r2SCAN gives the (110) surface plane of ordered Hf$_{0.25}$Zr$_{0.75}$C [Pm$\bar{3}$m] (top layer half a layer of Zr$_{2}$C$_{2}$, then HfZrC$_{2}$) a surface energy γ of 2.63 J m⁻².